First-principles data

Compound; Space group; Case; Functional; Result
zinc-blende CdS; -; biaxial ε_∥ = +3%, (111) plane; DFT-PBEsol; "strain energy E_s 12.90 meV/atom; average in-plane stress (σ_xx + σ_yy)/2 (tensile > 0) 2.909 GPa"
magnetite (Fe3O4); -; under uniaxial strain of -1.5% in the [001] direction; SevenNet-0 (machine-learned potential); "strain energy E_s 0.619 meV/atom; uniaxial stress (tension positive) -1.156 GPa"
monoclinic Tl2Pb2S3; C2/m, monoclinic; biaxial ε_∥ = +1%, (001) plane; vdW-DF-cx; "strain energy E_s 1.074 meV/atom; average in-plane stress (σ_xx + σ_yy)/2 (tensile > 0) 0.619 GPa"
orthorhombic ordered In0.25Ga0.5Al0.25As; Pmm2, orthorhombic; biaxial ε_∥ = +2.4%, (100) plane; DFT-r2SCAN; "strain energy E_s 12.50 meV/atom; average in-plane stress (σ_xx + σ_yy)/2 (tensile > 0) 3.358 GPa"
HfSe2; R-3m; -1.5% biaxial strain in the (0001) plane; r2SCAN+D3(BJ); "strain energy E_s 5.604 meV/atom; average in-plane stress (σ_xx + σ_yy)/2 (tensile > 0) -2.317 GPa"
zinc-blende CdSe; F-43m; -1.2% biaxial strain in the (110) plane; DFT-PBEsol; "strain energy E_s 1.973 meV/atom; average in-plane stress (σ_xx + σ_yy)/2 (tensile > 0) -0.909 GPa"
orthorhombic SnSTe; I2_12_12_1, orthorhombic; under uniaxial strain of -1% in the [100] direction; r2SCAN+D3(BJ)+SOC; "strain energy E_s 0.220 meV/atom; uniaxial stress (tension positive) -0.209 GPa"
MoPAs; Cmc21; -2.25% biaxial strain in the (001) plane; MACE-MPA-0 (machine-learned potential); "strain energy E_s 13.96 meV/atom; average in-plane stress (σ_xx + σ_yy)/2 (tensile > 0) -6.727 GPa"
rhombohedral HfSi5C6; R3, rhombohedral; biaxial ε_∥ = +3%, (0001) plane; BLYP; "strain energy E_s 27.73 meV/atom; average in-plane stress (σ_xx + σ_yy)/2 (tensile > 0) 12.16 GPa"
coesite (SiO2); -; biaxial ε_∥ = -1%, (010) plane; DFT-PBEsol; "strain energy E_s 1.610 meV/atom; average in-plane stress (σ_xx + σ_yy)/2 (tensile > 0) -2.248 GPa"
monoclinic AgCuGa2Te3S; Cm, monoclinic; biaxial ε_∥ = +1.5%, (001) plane; DFT-PBEsol; "strain energy E_s 2.132 meV/atom; average in-plane stress (σ_xx + σ_yy)/2 (tensile > 0) 0.868 GPa"
trigonal GeSi10C; P3m1, trigonal; biaxial ε_∥ = +0.75%, (11-20) plane; r2SCAN+rVV10; "strain energy E_s 1.299 meV/atom; average in-plane stress (σ_xx + σ_yy)/2 (tensile > 0) 1.582 GPa"
rhombohedral SnSb2S2Te2; R3m, rhombohedral; under uniaxial strain of +0.8% in the [1-100] direction; rVV10; "strain energy E_s 0.302 meV/atom; uniaxial stress (tension positive) 0.408 GPa"
orthorhombic Cs2KNaOI2; Immm, orthorhombic; under biaxial strain of +2.4% in the (001) plane, other dimensions fixed; DFT-PBEsol; "strain energy E_s 5.264 meV/atom; average in-plane stress (σ_xx + σ_yy)/2 (tensile > 0) 0.894 GPa"
cubic Ba4Zr3PbO12; Im-3m, cubic; +1.6% strain along [111], no Poisson relaxation; r2SCAN+rVV10; "strain energy E_s 3.160 meV/atom; uniaxial stress (tension positive) 4.182 GPa"
CdSnSiO5; C2/c; -2.4% uniaxial strain along [001], other dimensions held; MACE-MPA-0+D3(BJ) (machine-learned potential); "strain energy E_s 4.627 meV/atom; uniaxial stress (tension positive) -5.116 GPa"